At the PBEsol level, Bi2CuY (100) (P4/nmm) (4.5 Å film) shows a WF of 4.00 eV.

At the PBEsol level, the (101) surface of CeSbTe (P4/nmm) (7.8 Å film) shows a WF of 4.46 eV.

At the r2SCAN level, ZnRuSc4 (101) (P4/mmm) (12.4 Å film) shows a WF of 2.99 eV.

At the HISS level, Cu5Pd4 (110) (I4/mmm) (11.3 Å film) shows a WF of 4.66 eV.

According to PBEsol, ZnCu6Pt5 (001) (Immm) (17.1 Å film) has a WF of 5.31 eV.

According to HSE06+D3(BJ), a 2D sheet of Sn2NbS6 (C2/m) (2 layers) (remark: doubtful) has a WF of 5.78 eV.

At the r2SCAN level, Cu2MgBa (11-20) (R-3m) (9.0 Å film) shows a WF of 2.89 eV.

At the HISS level, a (110)-oriented film of AlCu4 (about 12 Å thick ({210} on the underlying cubic axes)) shows a WF of 4.17 eV.

According to PBEsol, OsLi3O4 (010) (C2/m) (5.8 Å film) (remark: not the ground state; doubtful) has a WF of 4.27 eV.

According to PBEsol, PtTiSr2O6 (100) (I4/m) (8.2 Å film) has a WF of 5.40 eV.

According to HSE06, FePtO2 (11-20) (R-3m) (4.2 Å film) (remark: doubtful: the run may have ended in a false, metastable or unconverged electronic or spin state) has a WF of 4.73 eV.

At the PBEsol level, BiIn5 (10-10) (R32) (9.9 Å film) (remark: doubtful: the cells may differ in a second way, such as a distortion that only some of them made, so their differences needn't come from the stated change) shows a WF of 3.88 eV.